Relaxed structures from a DFT study of a Ge vacancy near the interface of SiO2 on Ge(001)

They can include metastable forms and reference structures, such as a clean host or a free molecule. Learned potentials proposed many of the starting structures, and made any amorphous part.

A periodic cell (Ge95H4O71Si30, charge +2), relaxed in r2SCAN:
200
Lattice="11.3532 0 0 0 11.3532 0 -0.0758 -0.4005 28.642" pbc="T T T"
O 8.085 7.92 0.034
O 11.32 5.747 0.42
O 5.623 11.236 0.398
Ge 9.84 10.136 0.6
Ge 6.899 6.873 0.796
Ge 10.268 4.407 0.883
Ge 6.693 1.134 1.045
Ge 3.65 3.719 1.04
Ge 4.49 10.057 1.046
Ge 2 1.866 1.086
Ge 1.143 6.831 1.177
Ge 8.415 5.495 2.201
Ge 11.157 8.624 2.195
Ge 0.052 2.752 2.323
Ge 5.62 8.332 2.346
Ge 8.447 11.272 2.27
Ge 5.451 2.752 2.389
Ge 2.828 11.31 2.4
Ge 2.705 5.468 2.456
Ge 9.821 7.043 3.596
Ge 9.879 1.349 3.658
Ge 7.008 4.137 3.684
Ge 4.163 6.95 3.735
Ge 7.079 9.789 3.698
Ge 1.313 9.876 3.711
Ge 4.191 1.302 3.893
Ge 1.304 4.134 3.901
Ge 8.465 2.738 5.132
Ge 2.716 8.381 5.142
Ge 8.464 8.384 5.149
Ge 11.29 -0.016 5.19
Ge 5.585 5.545 5.174
Ge 11.216 5.647 5.173
Ge 5.652 11.195 5.182
Ge 2.759 2.727 5.312
Ge 7.067 1.295 6.545
Ge 7.005 6.986 6.528
Ge 4.154 9.803 6.53
Ge 9.893 9.823 6.531
Ge 9.843 4.184 6.575
Ge 1.388 6.913 6.643
Ge 1.273 1.441 6.739
Ge 4.16 4.184 6.665
Ge 5.644 2.718 7.973
Ge 8.394 5.575 7.968
Ge 5.581 8.388 7.952
Ge 11.296 8.399 7.982
Ge 2.733 11.224 7.979
Ge 8.466 11.22 7.969
Ge 11.291 3.017 8.261
Ge 2.632 5.38 8.252
Ge 4.219 1.259 9.342
Ge 9.87 1.334 9.317
Ge 4.181 6.945 9.318
Ge 7.024 9.786 9.334
Ge 7.042 4.128 9.407
Ge 9.862 6.948 9.361
Ge 1.345 9.81 9.411
Ge -0.02 5.333 10.571
Ge 11.252 -0.075 10.78
Ge 8.442 2.653 10.803
Ge 5.615 5.57 10.79
Ge 2.807 8.362 10.775
Ge 8.427 8.386 10.812
Ge 5.614 11.163 10.827
Ge 2.893 2.629 10.865
Ge 1.38 6.853 12.043
Ge 7.044 1.226 12.196
Ge 1.327 1.3 12.229
Ge 9.92 4.042 12.152
Ge 4.249 4.12 12.212
Ge 7.007 6.975 12.231
Ge 4.176 9.767 12.237
Ge 9.822 9.866 12.168
Ge 11.29 8.402 13.419
Ge 8.481 5.497 13.528
Ge 5.657 2.605 13.633
Ge 2.793 5.519 13.578
Ge 2.753 -0.175 13.658
Ge 8.416 -0.138 13.722
Ge 11.29 2.69 13.713
Ge 5.574 8.368 13.71
Ge 9.935 6.96 14.793
Ge 4.168 1.247 15.042
Ge 7.111 4.05 14.974
Ge 1.322 9.704 15.04
Ge 1.343 4.212 15.061
Ge 4.13 6.94 15.096
Ge 6.972 9.781 15.142
Ge 9.854 1.266 15.159
Ge 0.382 6.175 16.218
Ge 3.04 2.992 16.309
Ge 5.507 5.292 16.319
Ge 8.695 8.439 16.252
Ge 2.239 7.853 16.354
Ge 5.536 -0.123 16.545
Ge 8.808 3.058 16.453
Ge 11.017 10.886 16.491
H 9.886 4.127 16.613
O 4.26 4.158 16.85
O 9.939 9.535 16.811
O 6.613 1.023 17.341
O 8.278 7.628 17.744
O 2.444 2.327 17.837
O 6.486 5.658 17.755
O 10.847 6.044 17.752
H 2.531 8.239 17.799
O 4.602 10.411 17.821
O 8.368 2.705 18.13
O 5.704 8.06 18.101
O -0.025 -0.037 18.181
Si 6.945 7.06 18.445
Si 7.023 1.943 18.619
O 1.235 4.484 18.716
Si 5.189 9.357 18.922
O 5.87 2.994 18.981
Si 2.216 3.275 19.132
Si 0.137 5.576 19.168
O 8.975 10.626 19.309
Si 10.58 10.738 19.515
O 3.565 3.976 19.635
O 6.457 9.964 19.684
O 0.825 6.864 19.866
O 11.071 9.241 19.864
O 7.249 1.086 19.958
O 7.29 7.001 20.04
O 4.082 8.877 19.97
Si 5.065 3.76 20.134
O 10.375 4.905 20.101
Si 7.653 10.897 20.191
O 1.637 2.406 20.358
O 5.604 5.229 20.445
O 10.893 0.378 20.747
Si 0.511 8.183 20.757
Si 6.89 5.871 21.147
O 9.559 2.612 21.197
Si 9.57 4.226 21.321
O 8.059 4.771 21.277
O 1.873 8.887 21.283
Si 3.41 8.399 21.355
O 3.378 6.776 21.479
O 5.102 2.987 21.554
O 1.689 4.553 21.836
O 7.879 10.626 21.759
Si 10.463 1.443 21.881
Si 1.632 2.905 21.907
O 11.075 7.681 22.086
Si 2.678 5.698 22.478
O 0.37 2.174 22.573
O 6.489 6.389 22.639
O 4.189 9.089 22.594
O 10.306 4.602 22.719
O 2.894 2.437 22.785
Si 4.265 3.283 22.913
Si 8.199 0.051 23.143
O 9.689 0.652 23.062
O 3.884 4.846 23.161
O 7.194 1.294 23.375
O 1.771 6.585 23.487
O 4.868 0.151 23.563
Si 0.368 7.41 23.553
Si 4.357 10.014 23.913
O 5.135 2.736 24.139
O 8.322 5.337 24.146
Si 5.819 1.279 24.216
Si 9.913 5.159 24.177
Si 7.059 6.316 24.163
O 0.623 8.849 24.236
O 10.673 6.56 24.434
O 7.98 10.36 24.355
O 7.544 7.796 24.556
O 2.917 10.182 24.616
O 5.497 9.387 24.895
Si 7.096 9.24 25.106
Si 1.631 9.505 25.295
O 10.232 4.163 25.419
O 6.121 5.728 25.375
O 6.114 1.017 25.798
O 8.306 2.468 26.079
O 0.804 10.586 26.194
O 2.189 8.323 26.261
Si 9.205 3.72 26.586
H 9.598 7.816 26.668
O 7.504 9.283 26.691
Si 6.881 2.07 26.755
Si 6.531 4.992 26.775
O 6.011 3.454 26.864
O 8.163 4.943 26.952
Si 8.628 8.493 27.552
Si 2.436 8.373 27.844
Si 0.818 10.877 27.785
O 9.952 3.275 27.949
O 1.686 0.864 28.068
O 5.927 5.785 28.072
O 7.209 1.481 28.217
O 3.945 8.829 28.201
H 3.936 3.682 28.252
O 2.08 6.94 28.47
O 1.463 9.533 28.485
O 10.757 -0.288 28.554

A periodic cell (Ge95H4O71Si30, charge +3, net moment 1 μB), relaxed in r2SCAN:
200
Lattice="11.3532 0 0 0 11.3532 0 -0.0758 -0.4005 28.642" pbc="T T T"
O 8.083 7.936 0.055
O 11.324 5.707 0.408
O 5.62 11.219 0.384
Ge 9.845 10.127 0.563
Ge 6.898 6.865 0.786
Ge 10.259 4.378 0.868
Ge 6.697 1.115 1.02
Ge 3.67 3.708 1.022
Ge 4.492 10.036 1.026
Ge 2.012 1.857 1.07
Ge 1.14 6.807 1.144
Ge 8.412 5.483 2.188
Ge 11.15 8.603 2.161
Ge 8.449 11.25 2.248
Ge 0.051 2.728 2.306
Ge 5.627 8.318 2.344
Ge 5.465 2.734 2.373
Ge 2.715 5.457 2.432
Ge 2.833 11.292 2.385
Ge 9.879 1.325 3.638
Ge 9.813 7.034 3.573
Ge 7.009 4.123 3.68
Ge 4.162 6.937 3.723
Ge 1.312 9.844 3.662
Ge 7.083 9.78 3.688
Ge 4.204 1.284 3.869
Ge 1.306 4.123 3.87
Ge 11.282 -0.068 5.14
Ge 8.466 2.717 5.118
Ge 11.208 5.632 5.133
Ge 2.728 8.382 5.121
Ge 8.463 8.372 5.144
Ge 5.589 5.539 5.169
Ge 5.66 11.182 5.178
Ge 2.764 2.707 5.269
Ge 7.062 1.294 6.545
Ge 7.019 6.966 6.535
Ge 4.166 9.786 6.528
Ge 9.883 9.82 6.526
Ge 1.316 1.337 6.64
Ge 4.15 4.154 6.65
Ge 9.858 4.173 6.557
Ge 1.323 6.963 6.586
Ge 5.639 2.713 7.984
Ge 8.424 5.56 7.982
Ge 5.586 8.369 7.95
Ge 11.284 8.421 7.99
Ge 2.756 11.204 7.975
Ge 8.465 11.224 7.966
Ge 11.319 2.845 8.082
Ge 2.653 5.506 8.122
Ge 9.883 1.326 9.337
Ge 7.018 9.79 9.342
Ge 4.206 1.266 9.356
Ge 7.044 4.133 9.405
Ge 4.18 6.957 9.372
Ge 9.866 6.971 9.38
Ge 1.351 9.82 9.415
Ge -0.001 5.51 10.717
Ge 11.268 -0.075 10.798
Ge 8.468 2.683 10.802
Ge 5.617 5.559 10.809
Ge 2.812 8.402 10.801
Ge 8.422 8.404 10.827
Ge 5.624 11.185 10.832
Ge 2.849 2.624 10.869
Ge 1.412 6.948 12.146
Ge 7.061 1.25 12.196
Ge 4.224 4.122 12.212
Ge 9.953 4.064 12.162
Ge 7.009 6.983 12.241
Ge 9.82 9.885 12.184
Ge 1.331 1.292 12.262
Ge 4.2 9.791 12.255
Ge 8.491 5.517 13.54
Ge 11.287 8.464 13.486
Ge 5.659 2.622 13.63
Ge 2.812 5.537 13.613
Ge 2.769 -0.164 13.686
Ge 8.421 -0.115 13.737
Ge 11.303 2.702 13.734
Ge 5.586 8.381 13.729
Ge 9.939 6.977 14.813
Ge 7.115 4.062 14.975
Ge 4.186 1.262 15.055
Ge 1.355 4.224 15.08
Ge 4.145 6.961 15.126
Ge 1.342 9.74 15.091
Ge 9.854 1.29 15.176
Ge 6.986 9.796 15.155
Ge 0.385 6.182 16.237
Ge 3.058 3.005 16.328
Ge 5.525 5.311 16.335
Ge 8.706 8.457 16.279
Ge 2.242 7.862 16.386
Ge 8.804 3.08 16.472
Ge 11.027 10.922 16.521
Ge 5.545 -0.117 16.56
H 9.876 4.154 16.629
O 9.97 9.547 16.799
O 4.273 4.181 16.855
O 6.625 1.024 17.352
O 6.532 5.67 17.749
O 2.452 2.329 17.842
O 10.84 6.042 17.757
O 8.304 7.659 17.776
H 2.541 8.232 17.833
O 4.603 10.402 17.815
O 8.356 2.725 18.142
O 5.725 8.063 18.103
O -0.035 -0.007 18.208
Si 6.968 7.071 18.462
Si 7.017 1.95 18.635
O 1.21 4.465 18.72
Si 5.191 9.353 18.925
O 5.851 2.99 18.982
Si 2.209 3.273 19.143
Si 0.125 5.568 19.178
O 8.967 10.629 19.312
Si 10.571 10.739 19.534
O 3.553 3.994 19.627
O 6.444 9.977 19.696
O 0.82 6.857 19.864
O 11.066 9.237 19.851
O 7.25 1.094 19.97
O 4.075 8.856 19.954
Si 5.051 3.771 20.132
O 10.353 4.907 20.104
O 7.304 7.002 20.055
Si 7.648 10.902 20.202
O 1.645 2.396 20.369
O 5.602 5.241 20.422
O 10.887 0.363 20.775
Si 0.504 8.181 20.751
Si 6.885 5.863 21.148
O 9.561 2.604 21.202
Si 9.558 4.217 21.325
O 8.043 4.751 21.282
Si 3.402 8.394 21.347
O 1.866 8.885 21.272
O 3.368 6.773 21.481
O 5.087 3.007 21.555
O 1.684 4.548 21.836
O 7.885 10.626 21.765
Si 10.46 1.439 21.899
Si 1.631 2.901 21.918
O 11.062 7.682 22.077
Si 2.666 5.698 22.482
O 0.369 2.173 22.584
O 6.474 6.372 22.639
O 4.189 9.097 22.574
O 10.295 4.6 22.721
O 2.891 2.44 22.8
Si 4.258 3.293 22.921
O 9.685 0.656 23.084
Si 8.197 0.05 23.152
O 3.871 4.853 23.175
O 7.19 1.292 23.375
O 4.859 0.158 23.548
O 1.753 6.585 23.485
Si 0.351 7.412 23.546
Si 4.347 10.021 23.892
O 5.139 2.745 24.138
Si 5.811 1.281 24.206
Si 9.902 5.16 24.176
O 8.31 5.33 24.153
Si 7.045 6.307 24.161
O 0.605 8.851 24.23
O 10.654 6.565 24.43
O 7.973 10.356 24.362
O 7.523 7.791 24.549
O 2.904 10.189 24.587
O 5.48 9.393 24.883
Si 7.077 9.235 25.096
Si 1.626 9.507 25.273
O 10.227 4.168 25.423
O 6.109 5.72 25.378
O 6.099 1.013 25.791
O 8.292 2.47 26.061
O 2.198 8.329 26.238
O 0.803 10.583 26.185
Si 9.193 3.716 26.576
Si 6.872 2.064 26.741
H 9.568 7.778 26.651
O 7.479 9.265 26.687
Si 6.522 4.984 26.772
O 6.003 3.446 26.877
O 8.154 4.937 26.962
Si 8.61 8.474 27.53
Si 2.437 8.359 27.819
Si 0.829 10.87 27.772
O 9.932 3.249 27.941
O 1.7 0.856 28.058
O 5.92 5.784 28.071
O 7.215 1.463 28.199
H 3.952 3.669 28.234
O 3.951 8.785 28.198
O 2.056 6.924 28.43
O 1.478 9.527 28.472
O 10.774 -0.292 28.556

A periodic cell (Ge95H4O71Si30, charge +4), relaxed in r2SCAN:
200
Lattice="11.3532 0 0 0 11.3532 0 -0.0758 -0.4005 28.642" pbc="T T T"
O 8.074 7.955 0.075
O 11.324 5.697 0.421
O 5.61 11.215 0.375
Ge 9.848 10.123 0.543
Ge 6.895 6.86 0.78
Ge 10.253 4.369 0.863
Ge 6.698 1.106 1.001
Ge 3.674 3.705 1.007
Ge 4.49 10.024 1.015
Ge 2.016 1.852 1.059
Ge 1.141 6.802 1.139
Ge 8.405 5.482 2.189
Ge 11.142 8.604 2.152
Ge 8.441 11.236 2.233
Ge 0.049 2.718 2.294
Ge 5.624 8.311 2.342
Ge 5.467 2.725 2.352
Ge 2.721 5.453 2.423
Ge 2.835 11.284 2.372
Ge 9.875 1.314 3.618
Ge 9.807 7.038 3.561
Ge 1.321 9.825 3.648
Ge 6.994 4.121 3.674
Ge 4.16 6.932 3.722
Ge 7.081 9.772 3.682
Ge 4.211 1.277 3.852
Ge 1.3 4.122 3.85
Ge 8.445 2.692 5.089
Ge 11.217 5.645 5.106
Ge 2.731 8.373 5.122
Ge 8.455 8.368 5.142
Ge 11.261 11.257 5.109
Ge 2.776 2.716 5.236
Ge 5.58 5.537 5.174
Ge 5.656 11.173 5.169
Ge 7.053 1.289 6.543
Ge 9.817 4.216 6.506
Ge 7.015 6.961 6.54
Ge 4.17 9.775 6.53
Ge 9.879 9.811 6.526
Ge 1.368 1.282 6.574
Ge 1.306 6.965 6.589
Ge 4.137 4.147 6.658
Ge 11.164 2.663 7.85
Ge 5.637 2.712 7.985
Ge 8.424 5.571 7.998
Ge 5.575 8.351 7.954
Ge 11.278 8.424 7.994
Ge 2.771 11.192 7.987
Ge 8.45 11.207 7.956
Ge 2.623 5.496 8.122
Ge 4.206 1.277 9.365
Ge 9.856 1.306 9.379
Ge 7.038 4.137 9.405
Ge 4.158 6.944 9.395
Ge 9.879 6.973 9.396
Ge 1.35 9.818 9.418
Ge 7.005 9.781 9.355
Ge 0.048 5.527 10.713
Ge 11.285 -0.076 10.814
Ge 8.471 2.714 10.818
Ge 5.62 5.562 10.82
Ge 2.811 8.412 10.818
Ge 8.43 8.409 10.834
Ge 5.628 11.196 10.84
Ge 2.853 2.644 10.876
Ge 7.072 1.259 12.203
Ge 4.235 4.126 12.228
Ge 9.983 4.084 12.158
Ge 1.415 6.969 12.174
Ge 7.016 6.992 12.247
Ge 9.825 9.892 12.196
Ge 1.34 1.305 12.272
Ge 4.21 9.8 12.263
Ge 8.506 5.53 13.542
Ge 11.293 8.481 13.511
Ge 5.668 2.631 13.647
Ge 2.822 5.545 13.626
Ge 2.773 -0.154 13.695
Ge 8.428 -0.104 13.749
Ge 11.311 2.715 13.744
Ge 5.595 8.389 13.739
Ge 9.945 6.987 14.829
Ge 7.139 4.069 14.975
Ge 4.196 1.265 15.062
Ge 1.364 4.235 15.089
Ge 4.15 6.973 15.134
Ge 1.354 9.75 15.112
Ge 9.858 1.305 15.183
Ge 6.993 9.806 15.163
Ge 3.069 3.012 16.34
Ge 5.542 5.324 16.346
Ge 0.389 6.188 16.255
Ge 8.711 8.469 16.295
Ge 2.248 7.869 16.411
Ge 8.815 3.095 16.498
Ge 11.036 10.942 16.54
Ge 5.55 -0.113 16.574
H 9.893 4.161 16.661
O 4.295 4.184 16.848
O 9.988 9.557 16.786
O 6.631 1.033 17.351
O 6.572 5.673 17.74
O 2.458 2.333 17.845
O 10.832 6.037 17.762
O 8.312 7.687 17.797
O 4.611 10.391 17.815
H 2.56 8.238 17.855
O 5.722 8.046 18.114
O -0.027 0.009 18.221
O 8.36 2.724 18.157
Si 6.982 7.076 18.476
Si 7.014 1.952 18.645
O 1.211 4.467 18.712
Si 5.198 9.345 18.933
O 5.849 2.995 18.98
Si 2.207 3.277 19.15
Si 0.122 5.563 19.186
O 8.976 10.646 19.313
Si 10.578 10.745 19.548
O 3.554 3.997 19.625
O 6.463 9.966 19.685
O 11.071 9.238 19.84
O 0.816 6.856 19.862
O 7.237 1.089 19.975
O 4.077 8.863 19.96
Si 5.052 3.78 20.133
O 10.354 4.892 20.105
O 7.322 7 20.064
Si 7.654 10.901 20.205
O 1.639 2.4 20.371
O 5.607 5.252 20.404
Si 0.502 8.181 20.749
O 10.899 0.357 20.792
Si 6.888 5.857 21.15
O 9.561 2.594 21.211
Si 9.555 4.208 21.33
O 8.04 4.74 21.28
O 1.865 8.884 21.269
Si 3.4 8.393 21.35
O 3.367 6.772 21.479
O 5.095 3.024 21.558
O 1.683 4.551 21.837
O 7.891 10.623 21.767
Si 10.465 1.436 21.914
Si 1.632 2.903 21.923
O 11.056 7.685 22.071
Si 2.664 5.702 22.484
O 0.372 2.176 22.595
O 6.469 6.361 22.639
O 4.183 9.093 22.58
O 10.291 4.6 22.723
O 2.898 2.442 22.796
Si 4.26 3.301 22.924
O 9.689 0.65 23.096
Si 8.199 0.048 23.156
O 3.867 4.858 23.181
O 7.192 1.292 23.373
O 4.858 0.16 23.541
O 1.748 6.592 23.482
Si 0.345 7.416 23.541
Si 4.34 10.027 23.892
O 5.142 2.748 24.138
Si 5.81 1.282 24.2
Si 9.9 5.166 24.177
O 8.307 5.331 24.16
Si 7.038 6.303 24.161
O 0.598 8.858 24.221
O 10.649 6.572 24.428
O 7.966 10.355 24.366
O 7.507 7.79 24.549
O 2.896 10.203 24.585
O 5.468 9.4 24.89
Si 7.064 9.236 25.093
Si 1.619 9.514 25.262
O 10.227 4.178 25.428
O 6.103 5.713 25.379
O 6.096 1.011 25.786
O 8.288 2.476 26.055
O 2.192 8.335 26.228
O 0.792 10.585 26.18
Si 9.188 3.721 26.571
Si 6.871 2.062 26.732
H 9.551 7.749 26.651
O 7.469 9.259 26.688
Si 6.517 4.979 26.771
O 6 3.442 26.887
O 8.148 4.939 26.97
Si 8.596 8.461 27.52
Si 2.43 8.359 27.806
Si 0.828 10.872 27.762
O 9.924 3.247 27.94
O 1.698 0.859 28.05
O 5.913 5.783 28.072
O 7.224 1.453 28.188
H 3.95 3.669 28.219
O 3.948 8.763 28.198
O 2.033 6.925 28.417
O 1.483 9.533 28.468
O 10.778 -0.29 28.561

A periodic cell (Ge95H4O71Si30, charge -4), relaxed in r2SCAN:
200
Lattice="11.3532 0 0 0 11.3532 0 -0.0758 -0.4005 28.642" pbc="T T T"
O 11.341 5.705 0.361
O 5.655 11.216 0.385
Ge 9.81 10.11 0.72
Ge 6.943 6.863 0.815
Ge 10.282 4.385 0.914
Ge 6.689 1.124 1.098
Ge 1.988 1.842 1.142
Ge 3.633 3.686 1.087
Ge 4.513 10.054 1.088
Ge 1.133 6.787 1.188
Ge 8.427 5.464 2.188
Ge 11.175 8.58 2.214
Ge 0.059 2.756 2.347
Ge 5.657 8.335 2.345
Ge 8.444 11.305 2.339
Ge 5.46 2.741 2.407
Ge 2.854 11.292 2.413
Ge 2.7 5.459 2.479
Ge 9.818 7.014 3.628
Ge 9.91 1.353 3.73
Ge 7.026 4.12 3.717
Ge 1.334 9.848 3.712
Ge 4.187 6.936 3.757
Ge 7.096 9.779 3.762
Ge 4.222 1.276 3.924
Ge 1.324 4.116 3.958
Ge 2.719 8.362 5.142
Ge 11.331 -0.061 5.179
Ge 8.489 2.762 5.168
Ge 5.602 5.517 5.18
Ge 11.21 5.628 5.186
Ge 8.477 8.365 5.179
Ge 5.67 11.182 5.225
Ge 2.786 2.682 5.318
Ge 7.091 1.299 6.589
Ge 1.377 6.916 6.647
Ge 7.014 6.961 6.573
Ge 4.163 9.773 6.567
Ge 9.903 9.827 6.564
Ge 1.286 1.367 6.72
Ge 9.916 4.134 6.653
Ge 4.147 4.191 6.693
Ge 8.517 -0.094 8.008
Ge 5.616 2.7 7.985
Ge 8.451 5.575 7.99
Ge 5.559 8.338 7.986
Ge 11.286 8.39 7.991
Ge 2.772 11.233 7.981
Ge 2.436 5.236 8.239
Ge 0.257 3.094 8.252
Ge 9.993 1.432 9.275
Ge 4.083 6.863 9.3
Ge 7.013 9.802 9.342
Ge 4.162 1.312 9.434
Ge 7.042 4.133 9.402
Ge 1.352 9.821 9.412
Ge 9.895 6.945 9.456
Ge 2.565 2.88 10.518
Ge 0.154 5.351 10.489
Ge 5.605 -0.147 10.773
Ge 11.291 -0.026 10.771
Ge 8.512 2.705 10.767
Ge 5.557 5.535 10.776
Ge 2.787 8.355 10.767
Ge 8.42 8.409 10.778
Ge 7.057 1.277 12.149
Ge 4.133 4.017 12.098
Ge 9.97 4.168 12.106
Ge 1.299 6.924 12.08
Ge 9.832 9.901 12.141
Ge 1.441 1.356 12.164
Ge 6.992 6.967 12.187
Ge 4.175 9.791 12.207
Ge 11.314 8.496 13.44
Ge 5.644 2.68 13.544
Ge 2.785 5.523 13.49
Ge 8.465 5.507 13.503
Ge 2.731 -0.153 13.632
Ge 11.302 2.694 13.612
Ge 8.41 -0.105 13.661
Ge 5.564 8.369 13.654
Ge 9.927 7.004 14.758
Ge 4.194 1.283 14.984
Ge 7.089 4.077 14.959
Ge 1.336 4.211 14.996
Ge 4.12 6.924 15.035
Ge 9.879 1.281 15.103
Ge 1.347 9.752 15.074
Ge 6.971 9.786 15.098
Ge 0.38 6.174 16.145
Ge 3.051 3.023 16.24
Ge 8.705 8.471 16.227
Ge 5.479 5.3 16.296
Ge 2.232 7.837 16.302
Ge 8.813 3.063 16.375
Ge 5.531 -0.102 16.487
Ge 11.018 10.909 16.468
H 9.892 4.129 16.576
O 4.229 4.187 16.915
O 9.914 9.582 16.873
O 6.643 0.956 17.398
O 8.257 7.66 17.748
O 2.446 2.346 17.806
O 6.419 5.699 17.794
O 10.882 6.084 17.75
H 2.52 8.139 17.777
O 4.586 10.475 17.836
O 8.402 2.715 18.103
O 5.695 8.125 18.141
O 11.278 -0.007 18.213
Si 6.924 7.096 18.424
Si 7.08 1.94 18.591
O 1.318 4.554 18.744
Si 5.154 9.423 18.918
O 5.915 2.983 18.989
Si 2.232 3.278 19.086
Si 0.17 5.611 19.135
O 8.934 10.552 19.358
Si 10.539 10.734 19.504
O 3.579 3.881 19.728
O 6.371 10.036 19.775
O 0.832 6.878 19.913
O 11.069 9.259 19.916
O 7.324 1.128 19.974
O 7.249 7.036 20.047
O 4.042 8.923 19.977
Si 5.11 3.725 20.139
O 10.426 4.913 20.094
Si 7.625 10.92 20.211
O 1.56 2.428 20.3
O 5.608 5.203 20.486
O 10.822 0.369 20.768
Si 0.504 8.191 20.787
Si 6.89 5.897 21.142
O 9.556 2.65 21.203
Si 9.596 4.265 21.302
O 8.094 4.83 21.27
O 1.865 8.883 21.347
Si 3.408 8.408 21.353
O 3.387 6.778 21.465
O 5.188 2.959 21.576
Si 1.614 2.908 21.843
O 1.674 4.555 21.829
O 7.859 10.658 21.789
Si 10.438 1.462 21.876
O 11.069 7.68 22.123
Si 2.683 5.69 22.447
O 0.373 2.172 22.551
O 6.498 6.403 22.648
O 4.203 9.066 22.606
O 2.901 2.42 22.676
O 10.325 4.619 22.713
Si 4.27 3.257 22.875
O 9.66 0.712 23.086
O 3.883 4.82 23.119
Si 8.178 0.086 23.164
O 7.162 1.323 23.395
O 1.794 6.574 23.476
O 4.866 0.131 23.565
Si 0.389 7.396 23.576
Si 4.363 9.992 23.926
O 8.348 5.373 24.123
Si 5.79 1.273 24.242
O 5.058 2.706 24.152
Si 9.928 5.141 24.186
Si 7.074 6.337 24.175
O 0.646 8.829 24.26
O 7.973 10.389 24.371
O 10.721 6.521 24.464
O 7.557 7.823 24.554
O 2.92 10.164 24.612
O 5.508 9.382 24.904
Si 7.113 9.257 25.146
Si 1.646 9.489 25.338
O 10.221 4.102 25.388
O 6.143 5.736 25.376
O 6.096 1.001 25.808
O 8.311 2.414 26.071
O 0.819 10.58 26.199
O 2.221 8.308 26.274
Si 9.215 3.664 26.596
H 9.686 8.046 26.658
O 7.515 9.322 26.71
Si 6.885 2.048 26.778
O 6.021 3.438 26.802
Si 6.544 4.98 26.791
O 8.176 4.896 26.895
Si 8.657 8.544 27.605
Si 0.789 10.854 27.816
O 9.97 3.242 27.94
Si 2.447 8.352 27.881
O 1.645 0.838 28.092
O 5.936 5.731 28.085
O 7.196 1.47 28.224
O 3.944 8.833 28.211
H 3.898 3.627 28.283
O 8.034 7.336 28.443
O 10.693 -0.355 28.498
O 2.08 6.912 28.458
O 1.44 9.5 28.473
